Computed values

[r²SCAN] NbCo4Cu [F-43m]: bare intraband plasma frequency ħω_p = 3.76 eV, lowest plasmon energy = 13.93 eV, −ε′/ε″ (633 nm) = 0.07, solar absorptance α_s (opaque) = 38 %, VLT (10 nm film) = 19 %, mean imaginary part of the interband dielectric function from 800 to 2500 nm = 52
[r2SCAN+rVV10] CuAs2Se [P3m1]: bare intraband plasma frequency ħω_p = 4.21 eV, smallest principal Drude plasma energy ħω_p = 3.14 eV, lowest plasmon energy = 1.33 eV, transparency window width above the plasmon energy = 0.00 eV, solar absorptance α_s (opaque) = 55 %, VLT (10 nm film) = 37 %
[r²SCAN] PuIn3 [Pm-3m]: bare intraband plasma frequency ħω_p = 2.87 eV, lowest plasmon energy = 12.21 eV, −ε′/ε″ (633 nm) = 0.47, solar absorptance α_s (opaque) = 33 %, VLT (10 nm film) = 17 %, mean imaginary part of the interband dielectric function from 800 to 2500 nm = 60
[r²SCAN] Sn2AuAg2 [P-1]: bare intraband plasma frequency ħω_p = 6.36 eV, smallest principal Drude plasma energy ħω_p = 5.43 eV, lowest plasmon energy = 10.60 eV, −ε′/ε″ (633 nm) = 0.81, solar absorptance α_s (opaque) = 27 %, VLT (10 nm film) = 24 %
[r²SCAN] Sc2Se [Cmcm]: bare intraband plasma frequency ħω_p = 2.43 eV, smallest principal Drude plasma energy ħω_p = 1.57 eV, lowest plasmon energy = 16.38 eV, solar absorptance α_s (opaque) = 57 %, VLT (10 nm film) = 38 %, bandwidth of hyperbolic dispersion = 0.00 eV
[r²SCAN] Ta3W2Pd [P4/mmm]: bare intraband plasma frequency ħω_p = 4.50 eV, smallest principal Drude plasma energy ħω_p = 4.43 eV, lowest plasmon energy = 22.70 eV, −ε′/ε″ (633 nm) = 0.11, solar absorptance α_s (opaque) = 38 %, VLT (10 nm film) = 15 %
[r2SCAN+rVV10] IrPd2Te6 [P-31m]: bare intraband plasma frequency ħω_p = 4.46 eV, smallest principal Drude plasma energy ħω_p = 3.90 eV, lowest plasmon energy = 18.96 eV, −ε′/ε″ (633 nm) = 0.23, solar absorptance α_s (opaque) = 37 %, VLT (10 nm film) = 22 %
[r²SCAN] Au3Yb5 [I4/mcm]: bare intraband plasma frequency ħω_p = 2.29 eV, smallest principal Drude plasma energy ħω_p = 2.08 eV, lowest plasmon energy = 9.26 eV, −ε′/ε″ (633 nm) = 0.50, solar absorptance α_s (opaque) = 35 %, VLT (10 nm film) = 29 %
[r²SCAN] Ag4CuLa5 [P4/mmm]: bare intraband plasma frequency ħω_p = 4.53 eV, smallest principal Drude plasma energy ħω_p = 3.84 eV, lowest plasmon energy = 10.76 eV, −ε′/ε″ (633 nm) = 0.27, solar absorptance α_s (opaque) = 41 %, VLT (10 nm film) = 33 %
[r²SCAN] PdNiMn6N2 [P4/mmm]: bare intraband plasma frequency ħω_p = 3.03 eV, smallest principal Drude plasma energy ħω_p = 2.36 eV, lowest plasmon energy = 11.30 eV, solar absorptance α_s (opaque) = 48 %, VLT (10 nm film) = 27 %, bandwidth of hyperbolic dispersion = 0.00 eV
[r²SCAN] MgNiB4 [Pbam]: bare intraband plasma frequency ħω_p = 3.04 eV, smallest principal Drude plasma energy ħω_p = 2.60 eV, lowest plasmon energy = 21.07 eV, solar absorptance α_s (opaque) = 55 %, VLT (10 nm film) = 34 %, bandwidth of hyperbolic dispersion = 0.00 eV
[r²SCAN] IrRh3Ca2P4 [P-4m2]: bare intraband plasma frequency ħω_p = 3.97 eV, smallest principal Drude plasma energy ħω_p = 1.82 eV, lowest plasmon energy = 19.41 eV, −ε′/ε″ (633 nm) = 0.20, solar absorptance α_s (opaque) = 44 %, VLT (10 nm film) = 35 %
[r²SCAN] Ga7Cu2Sr3 [R-3m]: bare intraband plasma frequency ħω_p = 5.19 eV, smallest principal Drude plasma energy ħω_p = 4.47 eV, lowest plasmon energy = 12.76 eV, −ε′/ε″ (633 nm) = 0.61, solar absorptance α_s (opaque) = 31 %, VLT (10 nm film) = 24 %
[r²SCAN] SnCu5 [C2/m]: bare intraband plasma frequency ħω_p = 8.11 eV, smallest principal Drude plasma energy ħω_p = 7.77 eV, lowest plasmon energy = 15.11 eV, −ε′/ε″ (633 nm) = 0.81, solar absorptance α_s (opaque) = 24 %, VLT (10 nm film) = 32 %
[r²SCAN] Ga2WTi2 [P4/mbm]: bare intraband plasma frequency ħω_p = 4.02 eV, smallest principal Drude plasma energy ħω_p = 3.59 eV, lowest plasmon energy = 18.92 eV, solar absorptance α_s (opaque) = 47 %, VLT (10 nm film) = 25 %, bandwidth of hyperbolic dispersion = 0.00 eV
[r²SCAN] YCu6O8Br [Fm-3m]: bare intraband plasma frequency ħω_p = 1.29 eV, lowest plasmon energy = 12.59 eV, solar absorptance α_s (opaque) = 72 %, VLT (10 nm film) = 57 %, mean imaginary part of the interband dielectric function from 800 to 2500 nm = 7.6